Q: What does DFT-LDA give for an Au atom occupying a Zn lattice site (site 2 of 5) in Ca2Zn7Ga (space group P-4m2, #115) (7.14% Au-doped)?
A: The average DOS within approximately ±0.4 eV of the Fermi level is 0.387 states/eV per atom.

Task: estimate the PET-OMat-S (machine-learned potential) result for MnAu2Ga (space group Fm-3m, #225).
Answer: heat of formation -0.13 eV per atom

Q: What does r²SCAN give for Pb2GeSe4 (space group Ama2, #40)?
A: The volumetric mass density is 6.641 g/cm^3, the average distance from each atom to its closest neighbor is 2.550 angstrom, the unit-cell edge length a is 10.15 angstrom, the cell parameter along the b axis is 10.41 angstrom, the c is 7.599 angstrom and the mean separation ⟨d⟩ between lead and its 8 closest neighbors is 3.291 angstrom.
Experiment gives Pb2GeSe4 (α, monoclinic) a density of 6.74 g/cm³ (X-ray density).

Q: What does HSE give for a F atom occupying a N lattice site in HfZr2N (space group R-3m, #166) (1/7 substitution)?
A: The average DOS within approximately ±0.4 eV of the Fermi level is 0.677 states/eV per atom.

Task: estimate the optB88-vdW result for Cs4IrRhBr10 (space group I4/mmm).
Answer: average DOS within approximately ±0.4 eV of the Fermi level 0.802 states/eV per atom, spin polarization ratio near the Fermi energy -15.68 % and largest local magnetic moment (spin contribution) 0.371 Bohr magnetons

Task: estimate the GGA-PBEsol result for a neutral Cu vacancy in Pt7Cu2 (space group P-31m) (27-atom cell).
Answer: average DOS within approximately ±0.4 eV of the Fermi level 1.142 states/eV per atom

Task: estimate the MS0 result for PuWC2 (space group Pnma, #62).
Answer: average DOS within approximately ±0.4 eV of the Fermi level 1.277 states/eV per atom and largest local magnetic moment (spin contribution) 4.186 Bohr magnetons

Q: What does SCAN+rVV10 give for Pd6SnAs (space group C2/m, #12)?
A: The average DOS within approximately ±0.4 eV of the Fermi level is 0.497 states/eV per atom.

Q: What does r²SCAN give for the (001) RbSbO2 surface (space group C2/c, #15) (thickness t = 4.7 Å)?
A: The CBM depth below vacuum is 1.77 eV.

Task: estimate the HSE result for a neutral Sn vacancy in full-Heusler ZrRu2Sn (periodic cell with 32 atoms).
Answer: average DOS within approximately ±0.4 eV of the Fermi level 0.370 states/eV per atom

Q: What does HSE give for Ta substituting for Mo in W3Mo (space group C2/m) (1 in 8)?
A: The average DOS within approximately ±0.4 eV of the Fermi level is 0.347 states/eV per atom.

Task: estimate the AM05 result for a Hf atom occupying a Zr lattice site in ZrS (space group I4_1md, #109) (1/18 substitution) (remark: doubtful: it includes the strain energy of another functional's geometry).
Answer: substitution energy E_sub 0.28 eV

Q: What does GGA-PBEsol give for ZrTiGe2O8 (space group I-4)?
A: The shear modulus (VRH average) is 75.45 GPa, the Hill Young's modulus E_H is 203.0 GPa, the energy relative to the composition-weighted average of ZrGeO4 and TiGeO4 in their I41/a forms is 16.47 meV atom⁻¹, the Poisson's ratio from the Hill-averaged bulk and shear moduli is 0.345, the polycrystalline longitudinal elastic wave velocity v_l is 7.441 km s⁻¹ and the aggregate shear-wave velocity V_S is 3.618 km s⁻¹.

Q: What does r2SCAN+D3(BJ) give for a Rh atom occupying a Si lattice site in wurtzite-stannite MgCu2SiSe4 (1/4 substitution) (remark: doubtful: it includes the strain energy of another functional's geometry)?
A: The substitution energy E_sub is 1.91 eV.

Task: estimate the r2SCAN+D3(BJ)-ATM result for a neutral O vacancy in LiSr2AgO4 (space group P4/mmm, #123) (32-atom supercell, referenced to the pure elements).
Answer: ΔE_f 2.27 eV

Task: estimate the r²SCAN result for Fe substituting for Co in TaNbRu5Co (space group P4/mmm) (1 in 4).
Answer: average DOS within approximately ±0.4 eV of the Fermi level 0.953 states/eV per atom, spin polarization ratio near the Fermi energy -12.27 % and largest local magnetic moment (spin contribution) 3.036 Bohr magnetons

Q: What does r2SCAN+rVV10 give for Zn substituting for Mn in CaMnF5 (space group C2/c) (1 in 4) (remark: not the ground state)?
A: The M_tot per cell is 11 Bohr magnetons and the largest local magnetic moment (spin contribution) is 3.157 Bohr magnetons.

Q: What does GGA-PBEsol give for the (010) TiV2C surface (space group Cmcm, #63) (thickness t = 4.3 Å)?
A: The γ_surf is 2.67 J/m2.

Task: estimate the GGA-PBEsol result for the (010) surface of Ag5Cu4 (space group Fmm2) (11.8 Å film).
Answer: γ_surf 1.21 J/m2

Task: estimate the GGA-PBEsol result for a Ga atom occupying a Mn lattice site in Y2MnSe4 (space group I4_1/amd, #141) (1/4 substitution) (remark: doubtful: the moment doesn't fit the electron count, so bands are partly filled on this k-mesh).
Answer: M_tot per cell 14.89 Bohr magnetons and largest local magnetic moment (spin contribution) 4.251 Bohr magnetons

Task: estimate the PET-OMat-S (machine-learned potential) result for the (100) surface of AgSbSe3 (space group C2/m) (20.4 Å film).
Answer: γ_surf 0.21 J/m2

Q: What does SCAN give for Hf2Ti3MoSi4 (space group Pm, #6) (remark: doubtful: it includes the strain energy of another functional's geometry)?
A: The heat of formation is -0.74 eV per atom.

Task: estimate the GGA-PBEsol result for a neutral P vacancy (next to 6 Co and 3 Sc) in ScCoP (space group P31m, #157) (periodic cell with 27 atoms).
Answer: average DOS within approximately ±0.4 eV of the Fermi level 0.646 states/eV per atom, spin polarization ratio near the Fermi energy 1.49 %, M_tot per cell 1.242 Bohr magnetons and largest local magnetic moment (spin contribution) 0.385 Bohr magnetons

Task: estimate the GGA-PBEsol result for MnFe4PtNi4 (space group P4mm, #99) (remark: without LO-TO splitting).
Answer: maximum zone-center phonon frequency (no LO-TO splitting) 294 cm^-1

Q: What does optB88-vdW give for Re substituting for Ni in L12 Ni3Fe (space group Pm-3m) (1 in 24) (remark: doubtful: it includes the strain energy of another functional's geometry)?
A: The substitution energy E_sub is 0.73 eV.

Q: What does optB88-vdW give for an Ir atom occupying a Zr lattice site in reidite (ZrSiO4) (1/8 substitution)?
A: The M_tot per cell is 1 Bohr magnetons and the largest local magnetic moment (spin contribution) is 0.620 Bohr magnetons.

Task: estimate the GGA-PBEsol result for CaPdP (space group Pmc21).
Answer: calculated bandgap 0.00 eV

Q: What does r²SCAN give for SrCuTaS4 (space group P21/m) (remark: doubtful)?
A: The effective mass of electrons is 1.59 m₀.

Q: What does r²SCAN give for a neutral Mn vacancy (site 2 of 2) in Mn2Fe9Co5 (space group P4/mmm, #123) (periodic cell with 32 atoms)?
A: The average DOS within approximately ±0.4 eV of the Fermi level is 0.493 states/eV per atom, the spin polarization ratio near the Fermi energy is -41.83 %, the M_tot per cell is 77.56 Bohr magnetons and the largest local magnetic moment (spin contribution) is 3.319 Bohr magnetons.

Q: What does r2SCAN+D3(BJ) give for Sb4As2S3Se6 (space group P-1, #2)?
A: The mean separation ⟨d⟩ between arsenic and its 6 closest neighbors is 2.762 angstrom.

Task: estimate the HSE result for MnAlSi (space group Pnma).
Answer: calculated widest gap in the density of states around E_F 1.924 eV and calculated energy gap between occupied and unoccupied states 1.924 eV

Task: estimate the LDA (VWN) result for NiCu7 (space group P2/m, #10).
Answer: average DOS within approximately ±0.4 eV of the Fermi level 0.439 states/eV per atom